SnMe(NMe2)3 adsorbed on bare Cu(111), molecular adsorbate, areal density 0.67 nm⁻² | r2SCAN+rVV10 (remark: this method missed its lab check; at best metastable, as a reacted form is lower in r2SCAN+rVV10) | adsorption energy (negative if bound) -2.52 eV
MoCl5 on amorphous Al2O3 with 7.2 OH/nm², molecular adsorbate, areal density 0.90 nm⁻² | ωB97M-V//r2SCAN+rVV10 (remark: not checked against measurements; one small patch, and a learned potential made the glass; the surface is metastable, as it has a lower form) | adsorption energy (negative if bound) -1.97 eV
Zr(NMe2)4 adsorbed on Si(100)-(2×1), with one OH and one H on each dimer, and every OH on the same side of the row, coverage 0.85 per nm², intact | RPBE-D3//r2SCAN+rVV10 (remark: not checked against measurements; at best metastable, as a reacted form is lower in r2SCAN+rVV10) | adsorption energy (negative if bound) -1.10 eV
atomic F on the unpassivated (-111) facet of m-ZrO2, coverage of 0.75 nm⁻² | RPBE-D3//r2SCAN+rVV10 (remark: not checked against measurements) | adsorption energy (negative if bound) -2.74 eV | adsorption energy (against half a free F2 molecule) -1.76 eV
atomic O adsorbed on fluorinated bixbyite In2O3(111), with 3.4 bridging F per nm², coverage of 0.56 nm⁻² | HSE06-D3//r2SCAN+rVV10 (remark: not checked against measurements; a bond of the surface opens) | adsorption energy (negative if bound) -1.91 eV | adsorption energy (against half a free O2 molecule) 0.80 eV
adsorbed NH2CH2CH2NH2 on Al/Ni-terminated NiAl(110) | r2SCAN+rVV10//rev-vdW-DF2 (remark: the same calculation in rev-vdW-DF2 missed its lab check) | adsorption energy (negative if bound) -1.71 eV | formation energy (against NH3(g), CH4(g) and H2(g)) 0.99 eV
atomic F adsorbed on fluorinated rutile SnO2(110), with 4.7 terminal F and 4.7 bridging F per nm², coverage of 0.78 nm⁻² | rev-vdW-DF2//r2SCAN+rVV10 (remark: not checked against measurements; depends on the slab's thickness) | adsorption energy (negative if bound) -0.65 eV | adsorption energy (against half a free F2 molecule) 0.53 eV
MeOH adsorbed on hydroxylated monoclinic HfO2(001), with 7.6 bridging OH per nm², molecular adsorbate, areal density 0.95 nm⁻² | HSE06-D3//r2SCAN+rVV10 (remark: not checked against measurements) | adsorption energy (negative if bound) -1.04 eV
2,2,6,6-tetramethyl-3,5-heptanedione (enol) adsorbed on TiN(111), with a full layer of O in the places of the next N, and H on one O in three, molecular adsorbate, areal density 0.62 nm⁻² | vdW-DF2 (remark: not checked against measurements; an idealized termination) | adsorption energy (negative if bound) -1.10 eV
H2O surface species on a Mo3Si(110) slab with silicon termination | rev-vdW-DF2 (remark: this method missed its lab check) | adsorption energy (negative if bound) -0.60 eV
WF6 on clean amorphous InGaZnO4, molecular adsorbate, areal density 0.86 nm⁻² | rev-vdW-DF2//r2SCAN+rVV10 (remark: not checked against measurements; partly dissociated, with a bond stretched by over 18%; one small patch, and a learned potential made the glass; a bond of the surface opens) | adsorption energy (negative if bound) -1.88 eV
N2O(ads) on Ru(0001) with an initial EtCp coverage of 1.9 per nm², 1.59 nm² surface supercell | rev-vdW-DF2 (remark: this method missed its lab check on clean surfaces) | adsorption energy (negative if bound) -1.59 eV
SiI4 surface species on a CoSi2(111) slab with silicon termination | optB88-vdW//rev-vdW-DF2 (remark: the same calculation in rev-vdW-DF2 missed its lab check) | adsorption energy (negative if bound) -0.86 eV | formation energy (against HI(g), SiH4(g) and H2(g)) -3.60 eV
Ta(NMe2)5 adsorbed on W(110), with half a layer of O in threefold hollows (2×1), coverage 0.88 per nm², intact | vdW-DF2 (remark: not checked against measurements) | adsorption energy (negative if bound) -0.98 eV
atomic H adsorbed on bare cubic TaN(100), distorted, coverage 0.65 per nm² | vdW-DF2 (remark: the same calculation in r2SCAN+rVV10 missed its lab check; distant slab atoms move, so it may depend on the cell's size; the thin slab distorts; the surface is metastable, as it has a lower form) | adsorption energy (negative if bound) -2.95 eV | adsorption energy (against half a free H2 molecule) -0.50 eV
HexSH adsorbed on amorphous Si3N4 with 4.3 NH2 and 4.3 NH per nm², molecular adsorbate, areal density 0.86 nm⁻² | r2SCAN+rVV10 (remark: not checked against measurements; one small patch, and a learned potential made the glass; the surface is metastable, as it has a lower form) | adsorption energy (negative if bound) -0.86 eV